Calculated properties

r²SCAN+rVV10 run on TaNbSe₃ [P2₁/m] finished: magnetic moment = 0.0 Bohr magnetons per atom
hybrid DFT (HSE06) run on K₂MgSnTe₄ [I4̄2m] finished: magnetic moment = 0.0 Bohr magnetons per atom
r²SCAN0 run on K2NiF4-type Ca₂GeO₄ finished: magnetic moment = 0.0 Bohr magnetons per atom
DFT (r2SCAN) run on CsPN₂ [Cmce] finished: magnetic moment = 0.0 Bohr magnetons per atom
HSE06+D3 run on Ag₂CdSiSe₄ [Pmn2₁] finished: magnetic moment = 0.0 Bohr magnetons per atom
DFT (r2SCAN) run on NaNi₄H₇ [I4/mmm] finished: magnetic moment = 0.0 Bohr magnetons per atom
DFT (r2SCAN) run on YMgPd [P-62m] finished: magnetic moment = 0.0 Bohr magnetons per atom
DFT (r2SCAN) run on Ca4SiN4 [P21/c] finished: magnetic moment = 0.0 Bohr magnetons per atom
r²SCAN+rVV10 run on ZnHPO₄·H₂O [P1] finished: magnetic moment = 0.0 Bohr magnetons per atom
DFT (r2SCAN) run on PrTc₄Si₂ [Cmmm] (remark: 4f moments left out) finished: magnetic moment = 0.0 Bohr magnetons per atom
hybrid DFT (HSE06) run on ZnSn(BO₃)₂ [R3̄] finished: magnetic moment = 0.0 Bohr magnetons per atom
DFT (r2SCAN) run on PrYCo4 [F-43m] (remark: 4f moments left out; the magnetic order is undecided) finished: magnetic moment = 0.7 Bohr magnetons per atom